{"compound": "Ba4PtAg2", "space_group": "C2/m", "system": "(110) surface, 4.5 Å film", "method": "PBEsol", "E_surf [J/m2]": 0.6}
{"compound": "SrMgGe", "space_group": "Pnma", "system": "(100) surface, 7.8 Å film", "method": "SevenNet-0+D3(BJ) (machine-learned potential)", "E_surf [J/m2]": 1.0}